First-principles data

compound	symmetry	method	formation energy from the elements [eV per atom]
W₃Te₄	#176	r²SCAN+SOC	0.3
Pd2AlGa	P4/mmm	PBEsol	-0.7